SnInSc (Cmcm) / r2SCAN / net spin moment: 0.00 μB/atom
HgBeS2 (I-42d) / DD-RSH-CAM with spin-orbit coupling / theoretical DD-RSH-CAM minimum direct gap minus fundamental gap: 0.00 eV
ZnMg4O5 (I4/m) / DD-RSH-CAM with spin-orbit coupling / theoretical VBM–CBM gap: 7.21 eV
InSiS3 (P-31m) / r2SCAN / formation energy: -0.72 eV/atom
Ga2Au2Sr (P4/nmm) / the Boltzmann equation for a metal (r2SCAN, scaled by Ziman's formula, with PBEsol's spin-orbit correction) / phonon-limited resistivity at 77 K from the Ziman formula (r2SCAN, including any spin-orbit correction): 8.03 micro-ohm cm
In2CuSe4 (Fd-3m) / isotropic Eliashberg theory in r2SCAN / Tc (iso. Eliashberg, r2SCAN): 0.0 K
CrYB4 (Pbam), temperature: 300, mass of: B, mass: 70.0 / Boltzmann equation in r2SCAN, with B's mass set to 70 (remark: without scattering by electrons or spins) / κl,avg (300 K, BTE, r2SCAN, mass of one element modified): 21.94 W/m-K / largest eigenvalue of κ_lat (r2SCAN, phonon BTE, T = 300 K, one element's mass altered): 24.97 W/m-K / minimum over directions of the lattice thermal conductivity κl at 300 K from r2SCAN Boltzmann transport with mass substitution on one element: 20.12 W/m-K / lattice thermal conductivity anisotropy κ_max/κ_min at 300 K with one element's mass changed (BTE, r2SCAN): 1.24 / isotopically pure average lattice thermal conductivity at 300 K (r2SCAN, BTE, one element's mass changed): 27.55 W/m-K / a-axis lattice thermal conductivity κ_lat at 300 K with mass substitution on one element (r2SCAN, phonon BTE): 24.97 W/m-K
Al6Ba5O14 (Cmc21) / r2SCAN / lattice thermal conductivity along the a axis at 300 K from the Boltzmann transport equation with r2SCAN: 2.93 W/m-K / r2SCAN lattice thermal conductivity κL in the b direction at 300 K from the phonon Boltzmann equation: 3.49 W/m-K / lattice thermal conductivity κL in the c direction at 300 K from the phonon BTE with the r2SCAN functional: 2.54 W/m-K / phonon MFP at 50% of cumulative κL at 300 K from the Boltzmann transport equation with r2SCAN: 50.8 nm / r2SCAN-BTE orientationally averaged lattice thermal conductivity at 300 K in the isotopically pure limit: 2.99 W/m-K / Γ_4ph/Γ_total of heat-carrying phonons at 300 K (r2SCAN, BTE): 5.2 %
Ca3Al3NbSi2O14 (P321) / a fit to the RPA's screening (on r2SCAN's bands) / screening parameter μ: 1.41 Å⁻¹
ZrSc5N4 (C2/m) / r2SCAN / compression modulus: 150 GPa
TaHfN(111) surface (P4/nmm) / PBEsol / surface energy per unit area: 2.56 J/m^2
Al2Zn2Ti3(170) surface (Cmmm) / r2SCAN / surface energy per unit area: 1.71 J/m^2